Calculations on the antipolar Pbca phase of Hf₀.₅Zr₀.₅O₂ with 3.12% cation-site Sc and 1.56% anion-site F substitution (stress-free, one quasi-random Zr16Hf15ScO63F cell) with HSE06 on r2SCAN+rVV10 geometries (remark: not checked against measurements) yield a HOMO energy relative to the polar Pca2_1 phase, anion-aligned of -0.12 eV and a lowest unoccupied level relative to that of the polar Pca21 phase, aligned at the anions of -0.15 eV.
Calculations on non-polar orthorhombic (Pbcn) Hf0.75Zr0.25O2 with Gd on 6.25% of the cation sites and compensating vacancies on 1.56% of the O sites (stress-free, one quasi-random Hf23Zr7Gd2O63 cell) with HSE06 on r2SCAN+rVV10 geometries (remark: not checked against measurements; 4f levels left out) yield a HOMO energy relative to the polar Pca2_1 phase, anion-aligned of -0.32 eV and a lowest unoccupied level relative to that of the polar Pca21 phase, aligned at the anions of -0.13 eV.
Calculations on tetragonal (P42/nmc) ZrO₂ co-doped with 6.25 at.% La and 3.12 at.% W (cation basis) (stress-free, one quasi-random Zr29La2WO64 cell) with HSE06 on r2SCAN+rVV10 geometries (remark: not checked against measurements) yield a HOMO energy relative to the polar Pca2_1 phase, anion-aligned of -0.15 eV and a lowest unoccupied level relative to that of the polar Pca21 phase, aligned at the anions of 0.28 eV.
Calculations on monoclinic (P21/c) ZrO2 with Sc on 6.25% of the cation sites and V on 6.25% of the cation sites (stress-free, one quasi-random Zr28Sc2V2O64 cell) with HSE06 on r2SCAN+rVV10 geometries (remark: not checked against measurements) yield a HOMO energy relative to the polar Pca2_1 phase, anion-aligned of 0.05 eV and a lowest unoccupied level relative to that of the polar Pca21 phase, aligned at the anions of -0.01 eV.
With HSE06 on r2SCAN+rVV10 geometries, we obtain for non-polar orthorhombic Hf₀.₅Zr₀.₅O₂ (space group Pbcn) co-doped with 3.12 cat.% Ba and 3.12 cat.% W (stress-free, one quasi-random Hf15Zr15BaWO64 cell) (remark: not checked against measurements) a HOMO energy relative to the polar Pca2_1 phase, anion-aligned of -0.39 eV and a lowest unoccupied level relative to that of the polar Pca21 phase, aligned at the anions of 0.36 eV.